Calculated properties

## P6/mmm LaGa2(10-12) on P21/c NdSe2(100)
r²SCAN+rVV10 results
remark: this method failed a lab check: work of separation
ideal work of separation (W_sep): 1.22 J/m2

## antifluorite diiridium phosphide (110)/cubic lanthanum hafnate (110) stack
r²SCAN+rVV10 results
remark: this method failed a lab check: work of separation
ideal work of separation (W_sep): 1.02 J/m2